Calculated properties

[rev-vdW-DF2//r2SCAN+rVV10] clean Pnma-NiSi(010) (shortest cell edge along b), etch step CH3F(g) → CH3 (on 2 Ni) + F (on 1 Si) (CH3F breaking its C-F bond), 1.13 nm² cell (remark: not checked against measurements; the surface is metastable, as it has a lower form): ΔE of the same dissociation (separated reactants → most stable product found, not necessarily bonded as written) = -3.14 eV